formula	case	method	remark	gallium-71 quadrupolar coupling C_Q [MHz]
amorphous Ga-Zn-O with Ga:Zn = 5:1	Ga atom (bonded to 4 O; 2.81 Å from the defect) at an O vacancy with one H 2.8 Å away (charge -1; as H on metal; the missing O was bonded to 3 Ga; the metals nearest to the vacant site are Ga at 1.5 Å, Ga at 1.6 Å, Ga at 2.3 Å, Ga at 2.9 Å and Ga at 3.1 Å)	LAK on r2SCAN geometries	such values missed their lab check; a learned potential made the glass; metals trap two of the electrons	-19.3